{"formula": "Cu₂InO₄", "sg": "I4₁/a", "xc": "r2SCAN+U", "bulk modulus B [GPa]": 176}
{"formula": "Sr₂₄GaIr₇O₄₈", "sg": "P1̄", "xc": "r2SCAN meta-GGA", "remark": "the magnetic order is undecided", "highest magnetic moment on any atom [Bohr magnetons]": 1.12, "magnetization [T]": 0.08, "abs((N_↑ − N_↓)/(N_↑ + N_↓)) at EF [%]": 51, "energetic preference for ferromagnetism over the lowest-lying alternative ordering [meV per magnetic atom]": -7}